Calculated properties

crystal, case, theory, remark, result
"Ir(111) surface carrying 1.3 adsorbed iodine atoms per nm², with no termination before adsorption", "reaction 1/2 I2(g) → I(surface), 0.76 nm² cell", RPBE//r2SCAN+rVV10, r2SCAN+rVV10 missed its lab check, mean reaction energy (from zero up to this coverage) -1.34 eV
MoH2 + H → MoH + H2 reaction with all species adsorbed on Mo(321), -, r2SCAN+rVV10//rev-vdW-DF2, "the same calculation in rev-vdW-DF2 missed its lab check; only an estimate, as no saddle converged", activation barrier from the separately adsorbed reactants 1.28 eV
face-centered cubic Au, "Au-vacancy-assisted migration of Au-site Mn, path: the lowest for long-range travel", RPBE, a rival form or path lies close; the same calculation in PBEsol missed its lab check, lowest principal value of the saddle's elastic dipole less the ground state's orientation average (positive if it expands the crystal) 1.2 eV; middle principal value of the saddle's elastic dipole less the ground state's orientation average (positive if it expands the crystal) 1.6 eV; highest principal value of the saddle's elastic dipole less the ground state's orientation average (positive if it expands the crystal) 5.5 eV
an isolated pair of neutral K and Sr atoms, "lowest electronic state found, relative to the separate atoms", scalar-relativistic MP2, not checked against measurements, interaction energy (0.4 Å apart) 2568.9 eV; interaction energy (0.45 Å apart) 1820.8 eV; interaction energy (0.5 Å apart) 1328.2 eV; interaction energy (0.6 Å apart) 771.3 eV; interaction energy (0.7 Å apart) 487.9 eV; interaction energy (0.8 Å apart) 321.3 eV
α-cristobalite SiO2(101) with 4.9 Q3 silanols (single Si-OH) per nm², "reaction O-SiMe3* + Al2Me6 → O-Al2Me5* + SiMe4 (inhibitor's displacement; following O-H* + SiMe3(NMe2) → O-SiMe3* + HNMe2; the grafted Si is bonded to one O of the surface), 1.63 nm² cell", ωB97M-V//r2SCAN+rVV10, not checked against measurements, "adsorption energy before reaction (negative if bound) -0.85 eV; reaction energy (from the separated reactants to the separated products) -0.48 eV; reaction energy (from the separated reactants to the separated products, at the best site found) -0.78 eV; reaction energy (from the separated reactants to the adsorbed products, before desorption) -1.03 eV; desorption energy of the gaseous product 0.55 eV"
Si4O5N2/Si(001) stack, "interstitial H (charge -1; 0.7 Å into the Si from the interface; nearest its centre are H at 0.0 Å, Si at 1.6 Å and Si at 2.7 Å) in a stack", PBEsol on HSE06 geometries, atoms' shifts narrowly missed their lab check; one small model of the interface, "initial-state Si 2p binding-energy shift caused by the defect (one atom 1.6 Å from the defect's centre) -0.55 eV; initial-state Si 2p binding-energy shift caused by the defect (one atom 2.7 Å from the defect's centre, the lower in value of 2 sorts there) -0.65 eV; initial-state Si 2p binding-energy shift caused by the defect (one atom 2.7 Å from the defect's centre, the higher in value of 2 sorts there) -0.55 eV; initial-state O 1s binding-energy shift caused by the defect (one atom 2.7 Å from the defect's centre) -0.32 eV; initial-state O 1s binding-energy shift caused by the defect (one atom 2.9 Å from the defect's centre) -0.39 eV; initial-state Si 2p binding-energy shift caused by the defect (one atom 2.9 Å from the defect's centre) -0.38 eV"
amorphous In-Ga-Zn oxide (In:Ga:Zn = 2:1:2), "O atom (of a hydroxyl; neighbours Zn at 2.10 Å (which has 4 O), In at 2.19 Å (6 O), In at 2.19 Å (5 O); H at 0.995 Å; 0.99 Å from the defect) at interstitial H (charge -1; as a hydroxyl; nearest metals In at 2.6 Å, Zn at 2.7 Å, In at 2.7 Å, In at 2.7 Å and In at 2.8 Å)", LAK ΔSCF on r2SCAN geometries, "a learned potential made the glass; it may ionize in a larger cell; metals trap two of the electrons, and in HSE06 such forms are almost never as stable as charge +1; includes a lasting rearrangement of the glass; without the cell's charged background, about 0.2 eV higher per unit of positive charge", core-level O 1s binding-energy shift (relative to its element's mean in the defect-free film) 1.20 eV
Sc-doped wurtzite AlN with Sc on 27.1% of cation sites, "stress-free, one quasi-random Al35Sc13N48 cell, uniform polarization reversal through the layered hexagonal structure", DFT (LDA), -, spontaneous polarization (half the charge switched along c) 115.6 μC/cm²